With CCSD(T)//ωB97X-D3(BJ), we obtain for the gas-phase ion-pair formation e⁻ + TiCl4(NH3) → TiCl4⁻ + NH3⁺ + e⁻ (remark: not checked against measurements; some of this molecule's thresholds have a large triples correction) a thermochemical threshold energy at 0 K of 8.07 eV. Calculations on the gas-phase dissociative ionization e⁻ + Co(NH2)(chd) → Co(chd) + NH2⁺ + 2 e⁻ (chd: 1,3-cyclohexadiene) with CCSD(T)//ωB97X-D3(BJ) (remark: not checked against measurements; a ground state's spin is unsure; spin-contaminated) yield a thermochemical threshold energy at 0 K of 14.74 eV. Calculations on the gas-phase ion-pair formation e⁻ + GeH3(hmds) → GeH2(hmds)⁺ + H⁻ + e⁻ (hmds: bis(trimethylsilyl)amido) with B2GP-PLYP-D3(BJ)//ωB97X-D3(BJ) (remark: not checked against measurements) yield a thermochemical threshold energy at 0 K of 9.06 eV. Calculations on the gas-phase dissociative electron attachment e⁻ + MnCp(CO)(PH3) → MnCp(PH3)⁻ (as loosely held pieces) + CO with B2GP-PLYP-D3(BJ)//ωB97X-D3(BJ) (remark: not checked against measurements; a ground state's spin is unsure; spin-contaminated) yield a thermochemical threshold energy at 0 K of 0.19 eV. With CCSD(T)//ωB97X-D3(BJ), we obtain for the gas-phase ion-pair formation e⁻ + Mg(OH)(Me-amd) → Mg(Me-amd)⁺ + OH⁻ + e⁻ (Me-amd: N,N'-dimethylacetamidinato) (remark: not checked against measurements) a thermochemical threshold energy at 0 K of 8.98 eV. Calculations on the gas-phase dissociative electron attachment e⁻ + MnCp(CO)2(NCMe) → MnCp(CO)2⁻ + MeCN (NCMe: acetonitrile) with PBE0-D3(BJ)//ωB97X-D3(BJ) (remark: not checked against measurements; the double hybrid and the other functionals disagree) yield a thermochemical threshold energy at 0 K of -0.24 eV. Calculations on the gas-phase dissociative electron attachment e⁻ + CrO2(OH)(OiPr) → CrO(OH)(OiPr)⁻ + O with B2GP-PLYP-D3(BJ)//ωB97X-D3(BJ) (remark: not checked against measurements; the double hybrid and the other functionals disagree) yield a thermochemical threshold energy at 0 K of 4.70 eV. Calculations on the gas-phase electron-impact dissociative ionization ZrF4(PH3) + e⁻ → F⁺ + ZrF3(PH3) + 2e⁻ with CCSD(T)//ωB97X-D3(BJ) (remark: not checked against measurements) yield a thermochemical threshold energy at 0 K of 24.11 eV. With CCSD(T)//ωB97X-D3(BJ), we obtain for the gas-phase dissociative electron attachment e⁻ + Pt(MeCp)Me → PtMe⁻ + MeCp (remark: not checked against measurements; a ground state's spin is unsure) a thermochemical threshold energy at 0 K of 1.00 eV. Calculations on the gas-phase dissociative electron attachment e⁻ + PtCl2(PMe3) → PtCl(PMe3)⁻ + Cl with ωB97M-V//ωB97X-D3(BJ) (remark: not checked against measurements) yield a thermochemical threshold energy at 0 K of 1.22 eV. Calculations on the gas-phase dissociative ionization e⁻ + CoCp(CO)(py) → Co(CO)(py)⁺ + Cp + 2 e⁻ (py: pyridine) with ωB97M-V//ωB97X-D3(BJ) (remark: not checked against measurements; the double hybrid and the other functionals disagree; a ground state's spin is unsure) yield a thermochemical threshold energy at 0 K of 8.28 eV. Calculations on the gas-phase ion-pair formation e⁻ + TeMe(SMe) → TeMe⁻ + SMe⁺ (rearranged) + e⁻ with B2GP-PLYP-D3(BJ)//ωB97X-D3(BJ) (remark: not checked against measurements) yield a thermochemical threshold energy at 0 K of 8.42 eV. With r²SCAN-D4//ωB97X-D3(BJ), we obtain for the gas-phase ion-pair formation e⁻ + Hf(OMe)4(SMe2) → Hf(OMe)4⁻ + Me2S⁺ + e⁻ (remark: not checked against measurements) a thermochemical threshold energy at 0 K of 9.42 eV. With CCSD(T)//ωB97X-D3(BJ), we obtain for the gas-phase ion-pair formation e⁻ + AlMe(NiPr2) → AlMe⁺ + NiPr2⁻ + e⁻ (remark: not checked against measurements) a thermochemical threshold energy at 0 K of 9.35 eV. With B2GP-PLYP-D3(BJ)//ωB97X-D3(BJ), we obtain for the gas-phase ion-pair formation e⁻ + Zr(tBu)(OMe)3 → Zr(OMe)3⁺ + tBu⁻ + e⁻ (remark: not checked against measurements) a thermochemical threshold energy at 0 K of 8.62 eV. Calculations on the gas-phase ion-pair formation e⁻ + Si(NH2)(OMe)3 → Si(NH2)(OMe)2⁺ + OCH3⁻ + e⁻ with CCSD(T)//ωB97X-D3(BJ) (remark: not checked against measurements) yield a thermochemical threshold energy at 0 K of 9.63 eV. Calculations on the BCl(NC4H8)⁻ + Cl dissociation channel of electron attachment to an isolated BCl2(NC4H8) molecule (ligand: pyrrolidino) with r²SCAN-D4//ωB97X-D3(BJ) (remark: not checked against measurements) yield a thermochemical threshold energy at 0 K of 4.73 eV. With r²SCAN-D4//ωB97X-D3(BJ), we obtain for the gas-phase dissociative electron attachment e⁻ + Fe(CO)3(NCMe) → Fe(CO)2(NCMe)⁻ + CO (NCMe: acetonitrile) (remark: not checked against measurements) a thermochemical threshold energy at 0 K of -0.25 eV. Calculations on the gas-phase dissociative ionization e⁻ + TaO(OH)(OtBu)2 → TaO(OH)(OtBu) + OtBu⁺ (rearranged) + 2 e⁻ with PBE0-D3(BJ)//ωB97X-D3(BJ) (remark: not checked against measurements) yield a thermochemical threshold energy at 0 K of 10.94 eV. With B2GP-PLYP-D3(BJ)//ωB97X-D3(BJ), we obtain for the gas-phase dissociative ionization e⁻ + La(OH)(OEt)2 → La(OEt)2 + OH⁺ + 2 e⁻ (remark: not checked against measurements) a thermochemical threshold energy at 0 K of 18.02 eV. With r²SCAN-D4//ωB97X-D3(BJ), we obtain for the gas-phase dissociative ionization e⁻ + Y(iPr-fmd)3 → Y(iPr-fmd)2⁺ + iPr-fmd + 2 e⁻ (iPr-fmd: N,N'-diisopropylformamidinato) (remark: not checked against measurements) a thermochemical threshold energy at 0 K of 9.02 eV. Calculations on the gas-phase dissociative electron attachment e⁻ + TaCl4(hfac) → TaCl3(hfac) + Cl⁻ (hfac: hexafluoroacetylacetonato) with PBE0-D3(BJ)//ωB97X-D3(BJ) (remark: not checked against measurements) yield a thermochemical threshold energy at 0 K of -0.34 eV. Calculations on the gas-phase dissociative ionization e⁻ + La(NH2)(OiPr)2 → La(OiPr)2⁺ + NH2 + 2 e⁻ with B2GP-PLYP-D3(BJ)//ωB97X-D3(BJ) (remark: not checked against measurements) yield a thermochemical threshold energy at 0 K of 8.49 eV. With r²SCAN-D4//ωB97X-D3(BJ), we obtain for the gas-phase dissociative electron attachment e⁻ + GaCl2(hfac) → GaCl(hfac) + Cl⁻ (hfac: hexafluoroacetylacetonato) (remark: not checked against measurements) a thermochemical threshold energy at 0 K of 0.76 eV. With ωB97M-V//ωB97X-D3(BJ), we obtain for the gas-phase electron-impact dissociative ionization e + BCl2(NC4H8) → BCl2⁺ + NC4H8 + 2e (ligand: pyrrolidino) (remark: not checked against measurements) a thermochemical threshold energy at 0 K of 12.67 eV. With CCSD(T)//ωB97X-D3(BJ), we obtain for the gas-phase dissociative electron attachment e⁻ + GeCl2(NMe3) → GeCl(NMe3) + Cl⁻ (remark: not checked against measurements) a thermochemical threshold energy at 0 K of 0.63 eV. Calculations on the gas-phase dissociative ionization e⁻ + S(NEt2)2 → S(NEt2) + NEt2⁺ (rearranged) + 2 e⁻ with B2GP-PLYP-D3(BJ)//ωB97X-D3(BJ) (remark: not checked against measurements) yield a thermochemical threshold energy at 0 K of 6.98 eV. With CCSD(T)//ωB97X-D3(BJ), we obtain for the gas-phase dissociative electron attachment e⁻ + PhNMe2 → C7H8N (SMILES C[N]c1ccccc1) + CH3⁻ (parent molecule: N,N-dimethylaniline) (remark: not checked against measurements) a thermochemical threshold energy at 0 K of 2.91 eV. Calculations on the gas-phase ion-pair formation e⁻ + Ti(OMe)4(OMe2) → Ti(OMe)3(OMe2)⁺ + OCH3⁻ + e⁻ with ωB97M-V//ωB97X-D3(BJ) (remark: not checked against measurements) yield a thermochemical threshold energy at 0 K of 7.37 eV. Calculations on the gas-phase ion-pair formation e⁻ + ScCp2(SH) → ScCp(SH)⁺ + Cp⁻ + e⁻ with B2GP-PLYP-D3(BJ)//ωB97X-D3(BJ) (remark: not checked against measurements) yield a thermochemical threshold energy at 0 K of 8.63 eV. Calculations on the gas-phase dissociative ionization e⁻ + CoCp(CO)(thf) → CoCp(thf) + CO⁺ + 2 e⁻ (thf: tetrahydrofuran) with r²SCAN-D4//ωB97X-D3(BJ) (remark: not checked against measurements; the double hybrid and the other functionals disagree; a ground state's spin is unsure) yield a thermochemical threshold energy at 0 K of 15.68 eV. With PBE0-D3(BJ)//ωB97X-D3(BJ), we obtain for the gas-phase dissociative ionization e⁻ + SbH2(NHtBu) → SbH(NHtBu)⁺ + H + 2 e⁻ (remark: not checked against measurements) a thermochemical threshold energy at 0 K of 9.26 eV.